{"compound": "europium bismuth iron oxide Eu₂BiFeO₇", "space_group": "Imma, no. 74", "method": "r2SCAN+U", "net spin moment [Bohr magnetons per atom]": 1.55}
{"compound": "C16H12CoN2O4", "space_group": "Cc", "method": "r2SCAN+rVV10", "net spin moment [Bohr magnetons per atom]": 0.09}
{"compound": "potassium strontium nickel fluoride K₂SrNiF₆", "space_group": "Pmmn, no. 59", "method": "r2SCAN+U", "net spin moment [Bohr magnetons per atom]": 0.00}
{"compound": "intermetallic MnCu₂Au₂", "space_group": "C2/m, no. 12", "method": "r²SCAN", "net spin moment [Bohr magnetons per atom]": 0.85}